DFT results

aqueous [Mg(NH3)(H2O)5]²⁺, octahedral, singlet by B3LYP-D4/C-PCM with no outer waters → Mg–NH3 bond length 2.158 angstrom, shortest Mg–OH2 bond length 2.093 angstrom, largest Mg–O_w bond distance 2.101 angstrom